Calculations on Mn(i) in cubic gallium antimonide with DD-RSH-CAM (remark: a lower state may be missing; this method missed its lab check) yield a highest stable charge state of 2 e and a lower limit of the stable charge states of 0.00 e.

Calculations on a Ga atom (bonded to 4 O; 3.36 Å from the defect) at an O vacancy (charge +2; the missing O was bonded to 2 Ga; nearest metals Ga at 2.7 Å, Ga at 2.7 Å, Ga at 2.9 Å, Ga at 2.9 Å and Ga at 3.4 Å) in a-InGaO (In:Ga = 1:5) with LAK on r²SCAN geometries (remark: such values missed their lab check; a learned potential made the glass; includes a lasting rearrangement of the glass; the sign means little, as η is near 1) yield a ⁷¹Ga NMR quadrupolar coupling parameter C_Q of 16.7 MHz.